Crystal; Case; Theory; Remark; Quadrupole coupling C_Q of ⁶⁷Zn [MHz]
amorphous InGaZnO4; "Zn atom (bonded to 3 O; to 4 O without the defect; 1.76 Å from the defect) at an O vacancy (charge 0; the missing O was bonded to 1 In and 3 Zn; nearest metals Zn at 1.6 Å, Zn at 1.8 Å, In at 1.9 Å, Zn at 2.5 Å and Ga at 3.3 Å)"; HSE06 on r2SCAN geometries; "such values missed their lab check; a learned potential made the glass"; 22.0